Calculated properties

Task: estimate the HSE06 result for Sb on Y's site in cubic Y2O3 (Ia-3) (charge +1, spin 1/2, on the Y site with 6 O at a mean 2.28 Å, about C3 symmetry, nucleus: Sb with 6 O at 2.12 to 2.22 Å, part of the defect and with the most spin) (remark: this charge is never the stable one).
Answer: e²qQ/h for ¹²¹Sb -45.2 MHz, quadrupole asymmetry parameter 0.00, ∫(ρ↑ − ρ↓) dV over the atom's Voronoi cell 0.277 electrons, net s-electron spin within the atom's projector augmented-wave sphere 0.342 electrons, p contribution to the site's PAW-sphere spin magnetisation -0.008 electrons and integrated d spin density inside the atomic PAW sphere -0.003 electrons